AlN, Re replacing Al, charge +2, spin 1, about C3v symmetry, nucleus: Al with 4 N at 1.86 to 1.95 Å, 3.19 Å from the atom with the most spin, mean of 6 alike by r²SCAN on HSE06 geometries => ²⁷Al CQ 7.60 MHz, net spin within the atom's Voronoi cell 0.011 electrons